Computed values

- anatase TiO2 (I41/amd), Y substituting for Ti complexed with H at an interstitial site, charge +1, spin 1/2, about Cs symmetry, nucleus: Ti with 6 O at 1.82 to 2.13 Å, 2.13 Å from the atom with the most spin: r2SCAN on HSE06 geometries (remark: a lower, rearranged state exists) e²qQ/h of ⁴⁷Ti 27.0 MHz, Voronoi atomic spin population ρ -0.021 electrons